DFT results

amorphous indium gallium zinc oxide with an atomic ratio of In:Ga:Zn = 1:4:1, O atom (bonded to 2 Ga and 1 Zn; 3.65 Å from the defect) at an O vacancy holding two H (charge 0; as two H on metals; the missing O was bonded to 1 In, 1 Ga and 1 Zn; nearest metals Zn at 2.1 Å, Ga at 2.2 Å, In at 2.6 Å, Ga at 2.8 Å and Zn at 3.1 Å)
functional: LAK on r²SCAN geometries
remark: such values missed their lab check; a learned potential made the glass
C_Q (e²qQ/h) of ¹⁷O: 5.80 MHz

amorphous ternary oxide containing gallium and zinc in a mole ratio of 1 to 1, O atom (bonded to 2 Ga and 1 Zn; 2.84 Å from the defect) at interstitial H (charge -1; as a hydroxyl; nearest metals Ga at 2.4 Å, Zn at 2.5 Å, Zn at 2.5 Å, Ga at 2.8 Å and Ga at 3.0 Å)
functional: HSE06 on r²SCAN geometries
remark: such values missed their lab check; a learned potential made the glass; metals trap two of the electrons
C_Q (e²qQ/h) of ¹⁷O: 5.26 MHz

amorphous indium gallium zinc oxide with an atomic ratio of In:Ga:Zn = 2:3:1, O atom (bonded to 1 In and 2 Ga; 2.77 Å from the defect) at interstitial H (charge +1; as a hydroxyl; nearest metals Ga at 2.4 Å, In at 2.5 Å, Ga at 2.5 Å, Ga at 2.8 Å and Ga at 3.0 Å)
functional: LAK on r²SCAN geometries
remark: such values missed their lab check; a learned potential made the glass; includes a lasting rearrangement of the glass
C_Q (e²qQ/h) of ¹⁷O: 5.03 MHz

amorphous InGaZnO4 of low density (5.24 g/cm³), O atom (bonded to 2 In and 1 Zn; 3.72 Å from the defect) at interstitial H (charge +1; as a hydroxyl; nearest metals Zn at 2.5 Å, Zn at 2.6 Å, Ga at 3.3 Å, Zn at 3.4 Å and In at 3.4 Å)
functional: LAK on r²SCAN geometries
remark: such values missed their lab check; a learned potential made the glass; includes a lasting rearrangement of the glass; the sign means little, as η is near 1
C_Q (e²qQ/h) of ¹⁷O: 4.75 MHz

amorphous ternary oxide containing gallium and zinc in a mole ratio of 5 to 1, O atom (bonded to 2 Ga and 1 Zn at 1.82 to 2.07 Å), pristine, quenched model 6
functional: LAK on r²SCAN geometries
remark: such values missed their lab check; a learned potential made the glass
C_Q (e²qQ/h) of ¹⁷O: -6.75 MHz

amorphous ternary oxide containing gallium and zinc in a mole ratio of 2 to 1, O atom (bonded to 1 Ga and 3 Zn; 3.48 Å from the defect) at interstitial H (charge -1; as a hydroxyl; nearest metals Ga at 2.4 Å, Zn at 2.6 Å, Zn at 2.7 Å, Zn at 3.1 Å and Ga at 3.2 Å)
functional: HSE06 on r²SCAN geometries
remark: such values missed their lab check; a learned potential made the glass; metals trap two of the electrons
C_Q (e²qQ/h) of ¹⁷O: -1.60 MHz

amorphous form of Ga₂O₃, O atom (of a hydroxyl; neighbours Ga at 1.89 Å (which has 4 O), Ga at 2.00 Å (4 O); H at 1.035 Å; 1.03 Å from the defect) at an O vacancy holding two H (charge +2; as one H on metal and a hydroxyl; the missing O was bonded to 3 Ga; nearest metals Ga at 1.8 Å, Ga at 1.8 Å, Ga at 2.3 Å, Ga at 2.9 Å and Ga at 3.3 Å)
functional: LAK on r²SCAN geometries
remark: such values missed their lab check; a learned potential made the glass
C_Q (e²qQ/h) of ¹⁷O: 5.31 MHz
quadrupolar asymmetry: 0.31

amorphous In-Ga oxide (In:Ga = 1:2), O atom (bonded to 3 Ga; to 1 In and 3 Ga without the defect; 2.57 Å from the defect) at interstitial H (charge -1; as H on metal; nearest metals In at 1.8 Å, In at 2.0 Å, Ga at 2.7 Å, Ga at 2.9 Å and Ga at 3.0 Å)
functional: HSE06 on r²SCAN geometries
remark: such values missed their lab check; a learned potential made the glass; usually not the lowest form at this charge
C_Q (e²qQ/h) of ¹⁷O: 3.90 MHz

amorphous form of In₂O₃, O atom (bonded to 4 In; 2.83 Å from the defect) at interstitial H (charge -1; as a hydroxyl; nearest metals In at 2.6 Å, In at 2.7 Å, In at 2.9 Å, In at 3.2 Å and In at 3.2 Å)
functional: HSE06 on r²SCAN geometries
remark: such values missed their lab check; a learned potential made the glass; metals trap two of the electrons, and in HSE06 such forms are almost never as stable as charge +1; includes a lasting rearrangement of the glass
C_Q (e²qQ/h) of ¹⁷O: 3.45 MHz

amorphous ternary oxide containing gallium and zinc in a mole ratio of 1 to 2, O atom (bonded to 4 Zn at 1.90 to 1.98 Å), pristine, quenched model 7
functional: r²SCAN with semicore states
remark: such values missed their lab check; a learned potential made the glass
C_Q (e²qQ/h) of ¹⁷O: 1.87 MHz

amorphous indium gallium zinc oxide with an atomic ratio of In:Ga:Zn = 3:2:1, O atom (bonded to 3 In and 1 Zn; 2.88 Å from the defect) at interstitial H (charge +1; as a hydroxyl; nearest metals In at 2.5 Å, In at 2.5 Å, In at 2.6 Å, In at 3.1 Å and Ga at 3.3 Å)
functional: LAK on r²SCAN geometries
remark: such values missed their lab check; a learned potential made the glass
C_Q (e²qQ/h) of ¹⁷O: -1.19 MHz

amorphous ternary oxide containing indium and zinc in a mole ratio of 5 to 1, O atom (bonded to 4 In; 3.83 Å from the defect) at interstitial H (charge -1; as H on metal; nearest metals In at 1.7 Å, In at 1.8 Å, In at 2.7 Å, Zn at 3.4 Å and Zn at 3.6 Å)
functional: LAK on r²SCAN geometries
remark: such values missed their lab check; a learned potential made the glass; usually not the lowest form at this charge
C_Q (e²qQ/h) of ¹⁷O: 2.48 MHz